{"compound": "process CCl(g) + e⁻ → C(g) + Cl⁺(g) + 2e⁻", "method": "B2GP-PLYP-D3(BJ)//ωB97X-D3(BJ)", "remark": "not checked against measurements", "thermochemical threshold at 0 K [eV]": 16.91}
{"compound": "the gas-phase dissociative electron attachment e⁻ + WF2(OH) → WF(OH)⁻ + F", "method": "r2SCAN-D4//ωB97X-D3(BJ)", "remark": "not checked against measurements; a ground state's spin is unsure", "thermochemical threshold at 0 K [eV]": 4.97}
{"compound": "the gas-phase dissociative electron attachment e⁻ + VO(OH)2 → V(OH)2 + O⁻", "method": "r2SCAN-D4//ωB97X-D3(BJ)", "remark": "not checked against measurements", "thermochemical threshold at 0 K [eV]": 4.98}
{"compound": "gas-phase dissociative electron attachment e⁻ + ZnEt(NEt2) → ZnEt + NEt2⁻", "method": "B2GP-PLYP-D3(BJ)//ωB97X-D3(BJ)", "remark": "not checked against measurements", "thermochemical threshold at 0 K [eV]": 2.37}
{"compound": "gas-phase dissociative ionization e⁻ + GeH3(SiMe3) → GeH3 + SiMe3⁺ + 2 e⁻", "method": "ωB97M-V//ωB97X-D3(BJ)", "remark": "not checked against measurements", "thermochemical threshold at 0 K [eV]": 9.32}
{"compound": "process TaCl4I(g) + e⁻ → TaCl3I(g) + Cl⁺(g) + 2e⁻", "method": "PBE0-D3(BJ)//ωB97X-D3(BJ)", "remark": "not checked against measurements", "thermochemical threshold at 0 K [eV]": 16.56}
{"compound": "gas-phase electron-impact ion-pair formation CH2FCH2F + e⁻ → CH2F⁺ + CH2F⁻ + e⁻", "system": "parent molecule: 1,2-difluoroethane", "method": "ωB97M-V//ωB97X-D3(BJ)", "remark": "not checked against measurements", "thermochemical threshold at 0 K [eV]": 12.66}
{"compound": "gas-phase electron-impact dissociative ionization La(SiH3)3 + e⁻ → SiH3⁺ + La(SiH3)2 + 2e⁻", "method": "PBE0-D3(BJ)//ωB97X-D3(BJ)", "remark": "not checked against measurements", "thermochemical threshold at 0 K [eV]": 10.52}